| crystal | functional | remark | log10 of the desorption rate constant in s⁻¹ at 200 °C | log10 of the desorption rate constant in s⁻¹ at 300 °C | log10 of the desorption rate constant in s⁻¹ at 400 °C |
|---|---|---|---|---|---|
| AlHCl2 adsorbed on Al-terminated Ni2Al3(10-11) | detailed balance with unit sticking on optB88-vdW//rev-vdW-DF2 | the same calculation in rev-vdW-DF2 missed its lab check on binding energies | -8.6 | -4.2 | -1.1 |